Simulation summary

Crystal	Space group	Theory	Atomic volume [Å³ per atom]
CsNaCdS₂	#156	WC	27.7